Simulation summary

We ran r²SCAN+rVV10 on NaUZrSe$_{4}$ in Imma and found that its U 6d PDOS at E$_{F}$ (states/eV/U atom) is 0.085, its U 5f PDOS at E$_{F}$ (states/eV/U atom) is 0.89, its Zr 4d PDOS at E$_{F}$ (states/eV/Zr atom) is 0.52 and its Se 4p PDOS at E$_{F}$ (states/eV/Se atom) is 0.049.
When Sc$_{3}$TiRh$_{4}$ in P4/mmm is calculated with r2SCAN, the Sc 3d PDOS at E$_{F}$ (states/eV/Sc atom) is 0.35, the Ti 3d PDOS at E$_{F}$ (states/eV/Ti atom) is 1.47 and the Rh 4d PDOS at E$_{F}$ (states/eV/Rh atom) is 0.48.
We ran r2SCAN on Zr3Ge in P42/n and found that its Zr 4d PDOS at E$_{F}$ (states/eV/Zr atom) is 1.11, its Ge 4s PDOS at E$_{F}$ (states/eV/Ge atom) is 0.022 and its Ge 4p PDOS at E$_{F}$ (states/eV/Ge atom) is 0.19.
We ran r2SCAN on TiMnFeGa in F-43m and found that its Ti 3d PDOS at E$_{F}$ (states/eV/Ti atom) is 0.40, its Mn 3d PDOS at E$_{F}$ (states/eV/Mn atom) is 0.34, its Fe 3d PDOS at E$_{F}$ (states/eV/Fe atom) is 0.83, its Ga 4s PDOS at E$_{F}$ (states/eV/Ga atom) is 0.029 and its Ga 4p PDOS at E$_{F}$ (states/eV/Ga atom) is 0.28.